{"compound": "metathesis reaction SiCl4 + SiH2I2 → SiCl3I + SiH2ClI in the gas phase", "method": "ωB97X-D3(BJ)", "entropy of activation at 298 K and 1 bar (singlet pathway, from separated reactants) [J/(mol K)]": -166.9, "change in zero-point energy on going from the free reactants to the singlet transition state [kJ/mol]": 0.9}
{"compound": "GaInO4Zn", "space_group": "P2/m", "system": "Fe_Ga defect, Ga and Zn ordered in rows, charge 0, spin 5/2, about Cs symmetry, nucleus: In with 6 O at 2.15 to 2.21 Å, 3.62 Å from the atom with the most spin, mean of 2 alike", "method": "HSE06 hybrid DFT", "e²Qq/h of ¹¹⁵In [MHz]": 152, "asymmetry parameter η": 0.85, "net spin within the atom's Voronoi cell [electrons]": 0.002, "site-projected net spin of s character (PAW sphere) [electrons]": 0.001, "p-orbital spin population in the atom's PAW sphere [electrons]": 0.001, "d-orbital spin population in the atom's PAW sphere [electrons]": 0.001}
{"compound": "RhB", "space_group": "P63/mmc", "system": "(0001) top surface, current along [11-20], single crystal with fully diffuse surfaces", "method": "r2SCAN + a Boltzmann size-effect model", "remark": "not checked against measurements; its bulk resistivity comes from a calculation that missed its lab check", "ρ(295 K) of a square wire, w = h = 5 nm [μΩ-cm]": 48.8, "ρ(295 K) of a square wire, w = h = 10 nm [μΩ-cm]": 29.3, "ρ(295 K) of a square wire, w = h = 20 nm [μΩ-cm]": 19.0}
{"compound": "polar orthorhombic (Pca21) Hf0.5Zr0.5O2 with Ge on 6.25% of the cation sites", "system": "(111) film at -1% biaxial strain, one quasi-random Hf15Zr15Ge2O64 cell, uniform polarization reversal through the tetragonal structure", "method": "r2SCAN meta-GGA", "remark": "the same calculation in r2SCAN+rVV10 missed its lab check; the tetragonal structure is distorted; real films switch at far lower fields", "intrinsic coercive field from max. dE/dP along the path, forward switching [MV/cm]": 7.2, "intrinsic coercive field from the maximum slope of the switching path, backward [MV/cm]": 8.3}
{"compound": "a-In-Zn-O (cation ratio In:Zn = 1:3)", "system": "Zn atom (bonded to 4 O at 1.91 to 2.06 Å), defect-free, melt-quenched sample 1", "method": "LAK on r2SCAN geometries", "remark": "such values missed their lab check; a learned potential made the glass", "C_Q (e²qQ/h) of ⁶⁷Zn [MHz]": -21.9}
{"compound": "aqueous-phase Si–O bond scission by HF + H3O⁺ in the SiO2 model cluster Si(OSiH3)(OH)2-OSiH3", "system": "associative mechanism, 3 additional explicit waters, preformed etchant complex at 1 mol/L", "method": "ωB97M-V/SMD//B3LYP-D4", "remark": "this method missed its lab check", "electronic energy change on forming the reactant complex from the isolated reactants [kJ/mol]": -38.0, "TS1 electronic energy relative to infinitely separated reactants (Si-F bond forming, 3 H transfers) [kJ/mol]": -13.4, "first-intermediate (adduct) electronic energy relative to the free reactants [kJ/mol]": -61.7, "ΔE(TS2, H transfer) relative to separated reactants [kJ/mol]": -21.2, "Eel(INT2, adduct) − Eel(separated reactants) [kJ/mol]": -37.8, "E_elec(TS3, H transfer) − ΣE_elec(isolated reactants) [kJ/mol]": -29.6}
{"compound": "clean Ru(0001) vs. amorphous SiO2 with 4.1 OH/nm²", "system": "initial uptake of MoCl5 after the inhibitor butylphosphonic acid (100 Pa; a layer with a one-molecule gap in each cell wherever it stays), at 10 Pa precursor", "method": "transition-state theory on rev-vdW-DF2//r2SCAN+rVV10 (no better than guessing on published processes)", "remark": "this method missed its lab check on sticking probabilities; first steps on ideal surfaces, not a film's selectivity; one patch of a glass that a learned potential made; the limits are for a further step that takes 1 s or no time; the slab has a lower form; this approach missed its lab check on selectivity", "lower estimate of log10 of the relative uptake rate, Ru(0001) vs. SiO2, at T = 250 °C": -1.2, "upper end of the range of log10(rate on Ru(0001) / rate on SiO2) for uptake at 250 °C": 0.9}
{"compound": "rutile TiO2", "system": "(101) film strained 50% of the way to the lattice of RhO2, space group P21/c, the ideal rutile cell's axes", "method": "GGA-PBEsol", "remark": "the same calculation in r2SCAN+rVV10 missed its lab check; r2SCAN+rVV10 missed a lab check of how strain shifts anatase's soft mode; undoped rutile TiO2 comes out much too soft", "soft TO mode frequency for E ∥ a [cm⁻¹]": 76, "frequency of the b-polarised soft phonon [cm⁻¹]": 111, "soft-mode wavenumber along c [cm⁻¹]": 76, "ratio of the soft-mode dielectric strength to the ionic permittivity along a": 0.38, "proportion of the ionic dielectric response along b arising from the soft phonon": 0.94, "soft-mode dielectric strength normalised to the sum over all polar phonons (E ∥ c)": 0.84}
{"compound": "Si36N22C28H54 model of a-SiCN:H at 39 at% H", "system": "reaction Si-N + NH3 → Si-NH2 + H-N of one molecule with one Si-N bond, one typical site, r(Si–N) = 1.77 Å, CN of attacked Si = 1 N + 3 C, CN of leaving N = 3 Si, θ(Si–N–Si) = 113°, 119° from the reacting bond", "method": "r2SCAN+rVV10", "remark": "the glass is a bond-switching model", "calculated electronic gap of the cell at k = 0 before the gas molecule enters [eV]": 3.94, "calculated Eg (supercell, Γ, pre-reaction complex) [eV]": 3.85, "calculated HOMO–LUMO gap of the transition-state cell at Γ [eV]": 3.63, "calculated Eg(Γ) of the product cell [eV]": 3.81}
{"compound": "As dangling bond (backed by three Ga) near the interface of HfO2 on GaAs(110)", "system": "interface 2: lower (110) face of GaAs abutting HfO2, 1.1 Å into GaAs", "method": "TASK", "remark": "one site in one model; the same calculation in HSE06 failed its lab check on Si and SiC", "ε(0/-1) − E_VBM, GaAs [eV]": 0.04}
{"compound": "La_Hf–V_O pair at the 180° (100) DW in polar o-phase HfO2 (Pca2_1)", "system": "wall without tetragonal-mode reversal or polar-layer shift, moving with O kept inside its metal tetrahedron, one q = +1 complex per 51 Å² of wall, located at (0, 0, 0) and (0.25, -0.25, -0.25) in the non-polar parent cell, 3-fold O site", "method": "r2SCAN on r2SCAN+rVV10 geometries", "remark": "not checked against measurements; the wall slides freely from some places; the fixed cell favours places midway through a step; depends on the cell's width; uncorrected for its images' field, which can attract the wall", "largest overall uphill energy for the domain wall to get past the defect, easier of the two directions [eV]": 0.440, "overall migration barrier of the domain wall past the defect in the harder direction [eV]": 1.312}
{"compound": "interstitial H in amorphous In-Ga-Zn-O with an In:Ga:Zn atomic ratio of 3:1:1", "system": "independent structural model 5 with 168 atoms", "method": "HSE06 (relaxed in HSE06)", "remark": "a learned potential made the glass; not checked against measurements; the RPA puts such levels lower in energy", "level depth EC − ε(+1/-1) with each charge at its own most stable site (charge -1 limited to the hydride form) [eV]": -0.96, "energy of the conduction band minimum relative to the (+1/-1) transition level, between each charge state's most favourable site [eV]": -0.52}
{"compound": "c-Si", "system": "(Sb_Si + N_i) complex, charge +1, spin 1/2, about Cs symmetry, nucleus: Si with 3 Si at 2.34 to 2.36 Å and 1 Sb at 2.66 Å, 5.89 Å from the atom with the most spin", "method": "PBEsol on HSE06 geometries", "remark": "sensitive to the k-mesh; the isotropic part lacks core polarization", "Si-29 contact hyperfine constant [MHz]": -62.8, "²⁹Si anisotropic HFCC A_aniso (A∥ = A_iso + 2A_aniso) [MHz]": -10.6}
{"compound": "thermal ALD of rhodium on Rh(111) from (1,5-cyclooctadiene)(cyclopentadienyl)rhodium and O2", "system": "doses: 10 Pa for 2 s then 100 Pa for 10 s, with 5 s purges, cod: 1,5-cyclooctadiene", "method": "a mean-field microkinetic model on optB88-vdW//rev-vdW-DF2 (worse than guessing on published processes)", "remark": "this model missed its lab check; the model has no sink for the precursor's carbon, so any that stays limits growth", "lower limit of the ALD temperature window (scanned from 50 to 400 °C) [°C]": 225}
{"compound": "second intermediate in the aqueous cleavage of the Si-N bond of Si(OSiH3)2(OH)-NHSiH3 (a cluster model of silicon oxynitride) by OH⁻", "system": "3 further explicit waters, etchant at 1 mol/L, associative path; at this point: adduct", "method": "B3LYP-D4/C-PCM", "internuclear distance of the scissile Si–N bond to the leaving group [Å]": 2.067}
{"compound": "isolated neutral P–Ca atom pair", "system": "classical trajectories on the repulsive branch of the lowest potential curve found, at the stated c.m. energy", "method": "scalar-relativistic LDA", "remark": "not checked against measurements", "momentum-transfer cross section at 100 eV [Å²]": 3.30, "momentum-transfer cross section at 300 eV [Å²]": 1.90, "momentum-transfer cross section at 1000 eV [Å²]": 0.824, "momentum-transfer cross section at 3000 eV [Å²]": 0.359}
{"compound": "an isolated pair of neutral F and Kr atoms", "system": "lowest electronic state found", "method": "scalar-relativistic r2SCAN", "energy of the highest occupied orbital at an internuclear distance of 1 Å [eV]": -2.69, "energy of the highest occupied orbital at an internuclear distance of 1.1 Å [eV]": -2.65, "energy of the highest occupied orbital at an internuclear distance of 1.2 Å [eV]": -2.69, "energy of the highest occupied orbital at an internuclear distance of 1.3 Å [eV]": -2.89, "energy of the highest occupied orbital at an internuclear distance of 1.4 Å [eV]": -3.41, "energy of the highest occupied orbital at an internuclear distance of 1.5 Å [eV]": -4.18}
{"compound": "aqueous [Ga(OH)2(H2O)4]⁺", "system": "octahedral, singlet", "method": "B3LYP-D4/C-PCM with no outer waters", "Ga–OH bond length [Å]": 1.859, "shortest gallium–water bond length [Å]": 2.105, "greatest gallium–oxygen bond length to an aqua ligand [Å]": 2.128}
{"compound": "dried amorphous SiO2, with strained, exposed Si and 1.4 free OH per nm²", "system": "C atom (bonded to 3 C) of intact adsorbed benzaldehyde, coverage 0.69 per nm²", "method": "r2SCAN+rVV10", "remark": "one small patch, and a learned potential made the glass; the surface is metastable, as it has a lower form; at best metastable, as a reacted form is lower", "shortest C–C bond length [Å]": 1.41, "maximum C–C bond length [Å]": 1.43, "height z (z = 0 at the top heavy atom of the adsorbate-free surface) [Å]": 0.5}
{"compound": "4H-CSi", "system": "Ru_i defect, 4H host, defect charge -2", "method": "r2SCAN meta-GGA", "remark": "such values missed their lab check", "initial-state C 1s core-level binding-energy shift relative to the perfect crystal (single atom 2.1 Å from the defect center, lower value of the 2 inequivalent sites at that distance) [eV]": -0.80, "carbon 1s initial-state chemical shift in binding energy, referenced to the perfect lattice and averaged over the 3 atoms in the higher-valued of 2 distinct sets lying 2.1 Å from the centre of the defect [eV]": -0.73, "ΔEB(C 1s) relative to the perfect crystal (initial state, mean of 5 atoms 3.6 Å from the defect centre) [eV]": -0.67}
{"compound": "O interstitial at the Σ3 (112)[1-10] symmetric tilt grain boundary of CsCl-type NiAl", "system": "1.24 solute atoms/nm²", "method": "r2SCAN meta-GGA", "shortest O–Al interatomic distance [Å]": 1.79, "shortest O–Ni interatomic distance [Å]": 1.96, "q_Bader(O solute) [e]": -1.75, "extra boundary-normal displacement of the grains compared with the clean boundary (positive = expansion) [Å]": 0.08}
{"compound": "HCl + Si(OH)2(SiH3)2 → SiCl(OH)2(SiH3) + SiH4 (in water)", "system": "1 molar in pure water, molecules treated as undissociated, explicit solvent omitted", "method": "r2SCAN-D4/SMD//B3LYP-D4", "remark": "checked against only a few measurements", "reaction free energy at 25 °C [kJ/mol]": -117.3}
{"compound": "NTa", "space_group": "P-6m2", "system": "molybdenum diffusing interstitially", "method": "optB86b-vdW on r2SCAN geometries", "remark": "not checked against measurements; a lower, disordered structure isn't counted; a lower path may be missing", "Em in the (001) plane [eV]": 2.02, "solution energy at the highest saddle point, relative to bulk Mo [eV]": 15.26}
{"compound": "surface decomposition of SiCl3OCH3* to SiCl2OCH3* + Cl* on the Si termination of TaSi2(10-12)", "method": "optB88-vdW//rev-vdW-DF2", "remark": "the same calculation in rev-vdW-DF2 missed its lab check", "activation energy from the adsorbed reactant [eV]": 0.63, "ETS relative to the gas-phase reactant [eV]": -0.01}
{"compound": "on Ir(211), the step Ir(cyclo-C(CHCH3)CHCHCHCH)(a) → Ir(a) + cyclo-C(CHCH3)CHCHCHCH(a)", "method": "rev-vdW-DF2", "remark": "this method puts whole depositions too far uphill", "reaction energy at infinite separation of the adsorbed species [eV]": 0.41}
{"compound": "amorphous In-Ga oxide (In:Ga = 1:2)", "system": "O vacancy (charge +1; the missing O was bonded to 2 In and 2 Ga; nearest metals Ga at 1.7 Å, In at 2.0 Å, In at 2.4 Å, Ga at 2.5 Å and Ga at 3.4 Å)", "method": "HSE06 on r2SCAN geometries", "remark": "not checked against measurements; a learned potential made the glass; this form is never the stable one in HSE06", "In, Ga and H hyperfine-induced ESR width (SD of the full spectrum about its centre) [mT]": 130.5, "standard deviation of the full EPR spectrum due to In, Ga and H hyperfine splittings excluding the largest-contributing nucleus [mT]": 43.7, "spin participation number divided by the number of atoms in the cell (N ≈ 180)": 0.045}
{"compound": "hole-induced peroxide defect (self-trapped holes, net charge +2) in amorphous In-Ga-Zn oxide of atomic ratio In:Ga:Zn = 2:3:1", "system": "on atoms within a few Å of an O site at the top of the valence band, originally bonded to Ga at 1.89 Å, Zn at 2.12 Å, In at 2.24 Å, In at 2.33 Å, Fermi level at the conduction band minimum, against the perfect film", "method": "HSE06 hybrid DFT", "remark": "a learned potential made the glass; not checked against measurements, and a related check on crystals missed; one site in one model", "formation energy in charge state +2 [eV]": 4.08}
{"compound": "cubic In2O3", "system": "Bi_In defect, In site in a shell of 6 O, mean radius 2.19 Å, charge states +2 and +1 with net moments of 0 μB and 1 μB respectively, the +2 state being metastable", "method": "HISS", "remark": "such values missed their lab check", "reorganization energy in charge state +2, from the optimized geometry of charge state +1 [eV]": 1.17, "Huang–Rhys factor in charge state +2, starting from the geometry of charge state +1": 20, "effective mode energy in charge state +2, one-dimensional +2/+1 configuration coordinate [meV]": 56, "effective mode energy in charge state +1, one-dimensional +2/+1 configuration coordinate [meV]": 51}
{"compound": "wet-etch step in which aqueous OH⁻ breaks the Ge-H bond of SiGe (modeled as the cluster Ge(SiH3)(OH)2-H)", "system": "3 additional explicit water molecules, 1 M etchant, associative mechanism", "method": "ωB97M-V/C-PCM//B3LYP-D4", "remark": "this method missed its lab check", "ΔGPC relative to isolated reactants (T = 25 °C) [kJ/mol]": -15.8}
{"compound": "gaseous RuI2(CO)4", "system": "name: tetracarbonyldiiodoruthenium", "method": "ωB97M-V//ωB97X-D3(BJ)", "ground state multiplicity M": 1}
{"compound": "clean Cu(111) vs. amorphous HfO2 with 6.7 OH/nm²", "system": "initial uptake of HfCl4 after the inhibitor butylphosphonic acid (100 Pa; a full layer wherever it stays), at 10 Pa precursor", "method": "transition-state theory on rev-vdW-DF2//r2SCAN+rVV10 (no better than guessing on published processes)", "remark": "this method missed its lab check on sticking probabilities; first steps on ideal surfaces, not a film's selectivity; one patch of a glass that a learned potential made; the limits are for a further step that takes 1 s or no time; this approach missed its lab check on selectivity; uptake on Cu(111) is rough; uptake on HfO2 may be too high", "lower estimate of log10 of the relative uptake rate, Cu(111) vs. HfO2, at T = 150 °C": -19.5, "lower estimate of log10 of the relative uptake rate, Cu(111) vs. HfO2, at T = 250 °C": -18.6, "lower estimate of log10 of the relative uptake rate, Cu(111) vs. HfO2, at T = 350 °C": -17.7, "upper end of the range of log10(rate on Cu(111) / rate on HfO2) for uptake at 150 °C": -13.0, "upper end of the range of log10(rate on Cu(111) / rate on HfO2) for uptake at 250 °C": -10.8, "upper end of the range of log10(rate on Cu(111) / rate on HfO2) for uptake at 350 °C": -9.0}
{"compound": "amorphous 3:2:1 indium-gallium-zinc oxide", "system": "In atom (neighbours O at 2.09, 2.18, 2.22, 2.22, 2.22 and 2.41 Å; nearest metal Ga at 3.26 Å; 6.27 Å from the defect) at an O vacancy holding one H (charge 0; as H on metal; the missing O was bonded to 1 In, 1 Ga and 1 Zn; nearest metals Zn at 1.9 Å, Ga at 1.9 Å, In at 2.2 Å, Ga at 3.3 Å and Ga at 3.8 Å)", "method": "LAK on r2SCAN geometries", "remark": "a learned potential made the glass; this form is never the stable one in HSE06", "spin-up minus spin-down s-electron count in the atomic PAW sphere [electrons]": 0.003, "p-orbital spin population in the atom's PAW sphere [electrons]": 0.002, "d-orbital spin population in the atom's PAW sphere [electrons]": 0.001}